## TiMn3RuP4 (C2/m)
r2SCAN+rVV10 results
volume per atom: 13.7 A^3/atom

## MoNi2Si2 (C2/c)
r²SCAN results
volume per atom: 12.2 A^3/atom

## MoRh2Cu (P63/mmc)
r²SCAN results
volume per atom: 13.8 A^3/atom

## CuPd2F6 (P21/c)
r2SCAN+rVV10 results
volume per atom: 12.8 A^3/atom